AlCa$_{2}$Cu$_{3}$Ge$_{4}$ in P$\bar{4}$m2 by r2SCAN meta-GGA -> electron-phonon resistivity at 300 K 13.1 uOhm cm
BiSc$_{3}$Te$_{2}$ in Immm by r2SCAN meta-GGA -> electron-phonon resistivity at 300 K 41.4 uOhm cm
Zr4BN in I-4m2 by r2SCAN meta-GGA -> electron-phonon resistivity at 300 K 57.0 uOhm cm
NiPdTe in Pnma by r2SCAN meta-GGA -> electron-phonon resistivity at 300 K 27.9 uOhm cm
C$_{4}$InTa$_{8}$ in C2/m by r2SCAN meta-GGA -> electron-phonon resistivity at 300 K 61.6 uOhm cm
GeSmZn in P6$_{3}$/mmc by r2SCAN meta-GGA -> electron-phonon resistivity at 300 K 40.0 uOhm cm
B32 GaLi by DFT (PBEsol) -> electron-phonon resistivity at 300 K 37.8 uOhm cm
Ag$_{3}$InZn in P2$_{1}$/m by r2SCAN meta-GGA -> electron-phonon resistivity at 300 K 7.4 uOhm cm